Computed values

[PBEsol+DMFT] orthorhombic chromium(II) chloride (CrCl₂) (Cmc2₁, No. 36) (remark: not the ground state): largest paramagnetic-state d-shell local moment at long times = 3.961 μ_B, maximum short-time (τ = 0) d-shell moment = 4.013 μ_B
[MS2] rhombohedral PbCdTe₂ (R3m, No. 160): electron effective mass = 0.44 m_0
[HSE06+D3] monoclinic Be₂F₃I (Cm, No. 8): minimum first-shell distance around Be = 1.545 angstrom, longest Be–X distance (X = first-shell neighbor) = 1.567 angstrom
[DFT-r2SCAN] HfV2N2 (Immm), on the lattice of HfTi2N2: ⟨d_NN⟩ = 2.077 angstrom, mean V-site bond distance (CN = 4) = 2.060 angstrom
[r2SCAN+SOC] trigonal TaVSSe₃ (P3m1, No. 156): magnetic moment = 0.2 μB per atom
[DFT-PBEsol] monoclinic tungsten mononitride (WN) (C2/m, No. 12): smallest separation between any tungsten atom and another atom = 2.069 angstrom
[r2SCANh] monoclinic Pb₆S₃SeTe₂ (Cm, No. 8): computed smallest direct gap = 1.429 eV
[SCAN+rVV10] monoclinic ScInAl₂N₄ (C2/m, No. 12) (remark: doubtful): directional harmonic mean hole mass ⟨1/m_h*⟩⁻¹ = 0.567 m_0
[sX-LDA] cubic KRbU₂O₆ (Fm3̄m, No. 225): magnetic moment = 0.2 μB per atom
[MS0] MgZr4N5 (I4/m): electronic density of states near the Fermi level (within about 0.2 eV) = 0.214 states/eV per atom
[DFT-r2SCAN] trigonal RhC₆N₆H₃ (P3̄1m, No. 162), +2.4% equibiaxial strain in (0001), other strain components zero: computed smallest direct gap = 5.411 eV
[DFT-r2SCAN] monoclinic TiGeO₄ (C2/m, No. 12), C2/m ordering, 25% unlike pairs: onset energy of strong light absorption (abs. coeff. 10/μm) = 3.681 eV, power reflection coefficient at 589 nm = 15.70 %, optical constant n at 589 nm = 2.312, extinction coefficient at 589 nm = 0.000, optical constant n at 193 nm = 2.216, extinction coefficient at 193 nm = 0.820